DFT results

At the LAK level, paraelectric CsH$_{2}$PO$_{4}$ shows an electron effective mass m* of 0.46 m0.
At the MACE-MPA-0 (machine-learned potential) level, In$_{2}$GaAlO$_{4}$ (space group P312) shows a ΔH$_{f}$ of -1.9 eV atom⁻¹.
At the GFN1-xTB (tight binding) level, AgCuCl$_{2}$ (space group P3m1) (on the lattice of AgCuBr2) shows a compression modulus of 22 GPa.
According to WC, Cd$_{2}$Mn$_{2}$O$_{7}$ (space group Fd-3m) has a N(E) within ~0.4 eV of E$_{F}$ of 0.439 states/eV per atom, a near-E$_{F}$ spin polarization of 95.28 % and a maximum spin magnetic moment on a single atom of 2.143 Bohr magnetons.